DFT results

rVV10 run on CdI2 (R-3m) finished: highest phonon frequency at q = 0 for the cell used in the calculation = 129.3 cm⁻¹